Computed values

* Ba2Zn2As3 (C2/m), at 300 K: r2SCAN+rVV10 κ<sub>L</sub> ∥ a (within one 100 nm grain) 1.2 W m-1 K-1, lattice thermal conductivity κ<sub>L</sub> of an individual 100 nm crystallite along the b axis 1.8 W m-1 K-1, c-axis lattice thermal conductivity of a single 100 nm grain 1.2 W m-1 K-1
* Ag<sub>2</sub>B<sub>2</sub>SeS<sub>3</sub> (C2), at 600 K: DFT-r2SCAN κ<sub>L</sub> ∥ a (within one 100 nm grain) 0.87 W m-1 K-1, lattice thermal conductivity κ<sub>L</sub> of an individual 100 nm crystallite along the b axis 0.87 W m-1 K-1, c-axis lattice thermal conductivity of a single 100 nm grain 0.85 W m-1 K-1
* V<sub>2</sub>Mg<sub>2</sub>CuO<sub>8</sub> (P2<sub>1</sub>/c), at 300 K: DFT-r2SCAN κ<sub>L</sub> ∥ a (within one 100 nm grain) 4.2 W m-1 K-1, lattice thermal conductivity κ<sub>L</sub> of an individual 100 nm crystallite along the b axis 4.4 W m-1 K-1, c-axis lattice thermal conductivity of a single 100 nm grain 4.1 W m-1 K-1
* Au<sub>2</sub>BaO<sub>4</sub> (I4<sub>1</sub>/a), at 300 K: DFT-r2SCAN κ<sub>L</sub> ∥ a (within one 100 nm grain) 6.1 W m-1 K-1, lattice thermal conductivity κ<sub>L</sub> of an individual 100 nm crystallite along the b axis 6.1 W m-1 K-1, c-axis lattice thermal conductivity of a single 100 nm grain 6.8 W m-1 K-1
* Mn3TeO6 (R-3), at 300 K: r2SCAN+U κ<sub>L</sub> ∥ a (within one 100 nm grain) 2.9 W m-1 K-1, lattice thermal conductivity κ<sub>L</sub> of an individual 100 nm crystallite along the b axis 2.9 W m-1 K-1, c-axis lattice thermal conductivity of a single 100 nm grain 2.7 W m-1 K-1
* Cu<sub>2</sub>CaSrF<sub>8</sub> (I-4), at 300 K: DFT-r2SCAN κ<sub>L</sub> ∥ a (within one 100 nm grain) 1.8 W m-1 K-1, lattice thermal conductivity κ<sub>L</sub> of an individual 100 nm crystallite along the b axis 1.8 W m-1 K-1, c-axis lattice thermal conductivity of a single 100 nm grain 1.4 W m-1 K-1
* Ba2YInSe5 (Cmc21), at 300 K: r2SCAN+rVV10 κ<sub>L</sub> ∥ a (within one 100 nm grain) 2.3 W m-1 K-1, lattice thermal conductivity κ<sub>L</sub> of an individual 100 nm crystallite along the b axis 0.73 W m-1 K-1, c-axis lattice thermal conductivity of a single 100 nm grain 0.94 W m-1 K-1
* TaRbCl<sub>6</sub> (C2/c), at 300 K: r2SCAN+rVV10 κ<sub>L</sub> ∥ a (within one 100 nm grain) 0.45 W m-1 K-1, lattice thermal conductivity κ<sub>L</sub> of an individual 100 nm crystallite along the b axis 0.39 W m-1 K-1, c-axis lattice thermal conductivity of a single 100 nm grain 0.41 W m-1 K-1